Simulation summary

DFT (r2SCAN) gives Y4NiPt3 (Pm) a stiffness coefficient c$_{11}$ of 150 GPa, a stiffness coefficient c$_{12}$ of 101 GPa, a stiffness coefficient c$_{13}$ of 70.3 GPa, a stiffness coefficient c$_{22}$ of 141 GPa, a stiffness coefficient c$_{23}$ of 92.8 GPa and a stiffness coefficient c$_{33}$ of 120 GPa.

r2SCAN+U gives RbTl$_2$NpBr$_6$ (P2$_1$/c) a calculated bandgap energy of 2.81 eV.

DFT (r2SCAN) gives ScHf$_2$P$_2$ (P4/mbm) a shear elastic modulus of 96.2 GPa, an elastic modulus of 234 GPa, a Poisson's ratio ν of 0.22, a ρ of 8.88 g/cm3, a bulk modulus under hydrostatic loading of 137 GPa and a universal anisotropy of 0.07.

r2SCAN+U predicts that Ca$_2$FeO$_4$ (I4/mmm) has an ε″ (interband, 3 eV) of 6.3 and an ε″ (interband, 5 eV) of 1.2.